DFT results

| Formula | Symmetry | Method | net spin moment [μ_B/atom] |
|---|---|---|---|
| Ba3Si2O7 | C2/m | HSE06 | 0.00 |